Computed values

Q³ α-cristobalite SiO2(101) surface (4.9 SiOH nm⁻²), band of the Si-O stretch of OH bonded to Si (mixed with the motion of the slab's own bonds; bend of OH bonded to Si; the higher in wavenumber of 2 such; 5 modes per cell) at the reacting site after the step O-H* + HfCp2Cl2 → O-Hf(C5H5)2Cl* + HCl, simulation cell of 1.6 nm²
functional: rev-vdW-DF2
remark: not checked against measurements; the product may have lower forms
IR intensity per cell with the field normal to the surface: 110 km/mol